Calculated properties

r2SCAN predicts that LaY₂Ir₂PtZn₃ (Amm2) has an imaginary part of the dielectric constant due to interband transitions at 0.5 eV of 79, an imaginary part of the dielectric constant due to interband transitions at 0.75 eV of 59, an imaginary part of the dielectric constant due to interband transitions at 1 eV of 41, an imaginary part of the dielectric constant due to interband transitions at 1.25 eV of 36, an imaginary part of the dielectric constant due to interband transitions at 1.5 eV of 29 and an imaginary part of the dielectric constant due to interband transitions at 2 eV of 19.